Formula  Symmetry  Case  Method  Remark  Result
Ti4Ga5Sn  No. 83  -  DFT (LDA)  -  density of states within about 0.2 eV of the Fermi level 0.495 states/eV per atom
MgPdAg4Au2  No. 69  -  DFT-r2SCAN  -  density 11.68 g/cm³; mean distance from Au to its 12 nearest neighbours 2.907 Å; mean distance from Ag to its 12 nearest neighbours 2.887 Å
Ni4Cu4Zn  No. 139  (001) facet, film 5.3 angstroms in thickness  vdW-DF3-opt1  -  work function 5.17 eV
Sr2CdO3  Immm  neutral Cd-on-Sr antisite, 30-atom cell  DFT-HSE06  -  theoretical widest gap near the Fermi level 2.934 eV; theoretical gap between filled and empty levels 2.934 eV
Sc3GaAl4N8  Cm  neutral Sc interstitial, 32-atom cell  DFT-HSE06  -  theoretical widest gap near the Fermi level 1.550 eV; theoretical gap between filled and empty levels 0.000 eV
Sc6NiZn5  Cmmm  -  DFT-PBEsol  -  theoretical band gap 0.00 eV
YScSi  No. 139  -  DFT-r2SCAN  -  density of states within about 0.2 eV of the Fermi level 1.103 states/eV per atom
NbMnAs  P-62m  (10-10) surface, 16.7 Å film  DFT-HSE06  not the ground state; doubtful  work function 3.90 eV
Au3Zn13  Amm2  neutral Zn-on-Au antisite (next to 1 Au and 11 Zn), 32-atom cell  HSEsol  -  density of states within about 0.4 eV of the Fermi level 0.260 states/eV per atom
K3ScH4F2  P-1  -  DFT-PBEsol  -  highest zone-centre vibration of the computed cell 1307 cm⁻¹
ThAsS  No. 129  (101) facet, film 10.7 angstroms in thickness  r²SCAN+D4  doubtful  density of states within about 0.2 eV of the Fermi level 0.260 states/eV per atom
NbTi5Si6  No. 71  neutral nitrogen interstitial defect, 24-atom cell, chemical potentials of the pure elements  r²SCAN+SOC  doubtful: it includes the strain energy of another functional's geometry  formation energy -0.20 eV
Hg3PI3  No. 6  thallium replacing mercury (2-fold site), site fraction 1/12  DFT-r2SCAN  -  net spin moment of the cell 1 μB; largest spin moment on one atom 0.254 μB
Ni6Co2CuIn6  No. 148  -  SOGGA11  doubtful: it includes the strain energy of another functional's geometry  energy of mixing from Ni2CuIn2 and Ni2CoIn2 in the P-3m1 structure -1.952 meV/atom
NbWMo3  No. 107  (110) facet, film 6.7 angstroms in thickness  r²SCAN+SOC  -  density of states within about 0.2 eV of the Fermi level 0.982 states/eV per atom
In2GaPSb2  No. 119  -  DFT-PBEsol  -  lowest optical phonon at the zone centre (negative if imaginary) 42.34 cm⁻¹
BaBiS2F  P4/nmm  (100) surface, 10.5 Å film  DFT-HSE06  -  ionization energy 4.75 eV
Ta6Mo  No. 139  (101) facet, film 9.6 angstroms in thickness  r²SCAN+SOC  -  density of states within about 0.2 eV of the Fermi level 0.873 states/eV per atom
ZrNiGe  No. 186  (10-10) facet, film 7.1 angstroms in thickness  HSEsol  -  theoretical band gap 0.00 eV
LaYAgZn  F-43m  (110) surface, 15.5 Å film  HSEsol  -  density of states within about 0.2 eV of the Fermi level 0.680 states/eV per atom
Ta3In  No. 123  (110) facet, film 4.8 angstroms in thickness  PET-OMat-S (machine-learned potential)  -  surface energy 1.69 J/m2
In2GaSbP2  No. 12  -  DFT-HSE06  -  volume 21.5 Å³/atom
Ni3AuSn6  No. 166  (11-20) facet, film 6.4 angstroms in thickness  DFT-r2SCAN  -  surface energy 0.85 J/m2
Ba4ZrTaRu2O12  R-3m  -  DFT-PBEsol  -  formation energy -2.55 eV/atom
sodium peroxide (NaO)  No. 71  (010) facet, film 19.4 angstroms in thickness  HISS  -  theoretical band gap 3.85 eV
ordered Si0.5Ge0.25Sn0.25  No. 10  -  DFT-r2SCAN  -  lattice constant a 7.072 Å; lattice constant b 4.079 Å; lattice constant c 7.111 Å; density 4.251 g/cm³; mean distance to the nearest neighbour 2.459 Å; β of the conventional cell 109.5 °
TaRuRhGa  I-4m2  Ge substituting for Ga, 1 in 8  r²SCAN+SOC  -  density of states within about 0.4 eV of the Fermi level 0.305 states/eV per atom
lanthanum fluorosulfide (LaSF)  No. 187  selenium replacing fluorine, site fraction 1/18  WC  -  net spin moment of the cell 1 μB; largest spin moment on one atom 0.335 μB
Hf3Ti3Ge2Si  No. 157  neutral antisite hafnium on the titanium sublattice, 27-atom cell, chemical potentials of the pure elements  DFT-HSE06  doubtful: it includes the strain energy of another functional's geometry  formation energy 0.44 eV
Sc3Cu4Si2  No. 189  neutral silicon-site vacancy, 27-atom cell, chemical potentials of the pure elements  DFT-HSE06  doubtful: it includes the strain energy of another functional's geometry  formation energy 2.43 eV
ordered Cu2SiSe2.5S0.5  No. 8  -  N12  -  hole mass (harmonic mean over directions) 0.715 m_e
ordered In0.5Ga0.5P0.25As0.75  No. 6  neutral indium-site vacancy (next to 3 As and 1 P), 32-atom cell, chemical potentials of the pure elements  PBEsol+D3(BJ)  doubtful: it includes the strain energy of another functional's geometry  formation energy 3.36 eV